{"formula": "Ba₂AsNbO₆", "sg": "P4/mmm", "xc": "MACE-MPA-0 (machine-learned potential)", "bulk modulus K [GPa]": 115}
{"formula": "tetragonal hafnium dioxide", "xc": "SevenNet-l3i5+D3(BJ) (machine-learned potential)", "bulk modulus K [GPa]": 184, "lab value": "HfO2 (PbCl2 type, Pnma): bulk modulus 340 GPa"}
{"formula": "Zn2Pd3", "sg": "Fmmm", "xc": "PET-OMAD-S (machine-learned potential)", "bulk modulus K [GPa]": 162}
{"formula": "Mg₂Cd₄S₃Se₃", "sg": "P3m1", "xc": "PET-MAD-S 1.6 (machine-learned potential)", "bulk modulus K [GPa]": 54}